Calculated properties

the reactant adduct in the vapor-phase protolysis step In(OH)2Cl + H2O → In(OH)3 + HCl (multiplicity = 1) was studied in PBE0-D3(BJ)//ωB97X-D3(BJ) (remark: not checked against measurements), where its enthalpy relative to the separated reactants at 298 K equals -69.3 kJ/mol. an extra Ni atom in amorphous ZnSnO3 (charge +2, mean over cells) was studied in HSE06 on r2SCAN geometries (remark: not checked against measurements; a learned potential made the glass; a lower path may be missing), where its barrier to diffuse 10 Å from its lowest-energy site equals 2.04 eV. hexagonal SiC (4H, P6₃mc) with 1.3×10²¹ Cd atoms/cm³ occupying 2.78% of the Si positions (neutral dopant in a periodic supercell, hexagonal site with 4 C neighbors, undoped r2SCAN lattice parameters, 3m site symmetry, without SOC) was studied in HSE06 on r2SCAN geometries (remark: not checked against measurements; another form is close in energy, and other methods may prefer it; the valence band edge is ill-defined), where its calculated mean energy of the third-lowest minority-spin impurity band in the gap (above the valence band edge) equals 1.30 eV, its calculated bottom of the third-lowest minority-spin impurity band in the gap (above the valence band edge) equals 1.25 eV, its calculated top of the third-lowest minority-spin impurity band in the gap (above the valence band edge) equals 1.45 eV, its filling of the third-lowest minority-spin impurity band in the gap equals 0.0 %, its share on Cd of the third-lowest minority-spin impurity band in the gap equals 19 % and its share on Cd's neighbors of the third-lowest minority-spin impurity band in the gap equals 42 %. Within r2SCAN ΔSCF, a Zn atom (neighbours O at 1.94, 1.95 and 1.97 Å; H at 1.69 Å; nearest metal Zn at 2.88 Å; 1.69 Å from the defect) at an O vacancy holding one H (charge +1; as H on metal; the missing O was bonded to 2 In and 2 Zn; nearest metals Zn at 2.0 Å, In at 2.1 Å, Zn at 2.1 Å, In at 2.5 Å and Zn at 2.9 Å) in non-crystalline In-Zn oxide of metal composition In:Zn = 1:2 (remark: not checked against measurements; a learned potential made the glass; without the cell's charged background, about 0.2 eV higher per unit of positive charge) is found to have a zinc 2p core-level binding energy minus its mean value in the film without defects of 0.24 eV.